Calculated properties

formula  symmetry  case  theory  remark  result
GeN4Si2  P21/m  (010) surface plane, 4.4-Å-thick slab  PBE0@PBE  -  E_vac − E_VBM 7.11 eV
S4SeTeZn6  P3m1  neutral V_S (site 1 of 4), pure-element reservoirs, 36-atom supercell  GGA-PBEsol  -  E_f 3.88 eV
In2GaTe3  Immm  (100) surface, 6.5 Å film  r²SCAN  doubtful: it includes the strain energy of another functional's geometry  specific surface energy 0.40 J/m2
CrN2Zr  P4/mmm  -  MACE-MPA-0 (machine-learned potential)  -  frequency of the lowest Γ-point optical mode (negative values denote imaginary frequencies) 128.6 cm-1
CoFe2Pd  P4/mmm  -  DFT-LDA  -  net spin moment 1.87 μB/atom
Al5InSb6  C222  -  GGA-PBEsol  -  lattice constant a 6.225 Å; cell parameter along the b axis 18.66 Å; c 6.225 Å
Sb2Se2Te  -  atomically thin sheet  HSE03  -  E_vac − E_CBM 4.63 eV
KRb3Na4Te4  P-43m  -  r²SCAN  doubtful: it includes the strain energy of another functional's geometry  mixing energy relative to RbNaTe and KNaTe in the F-43m structure 1.373 meV atom⁻¹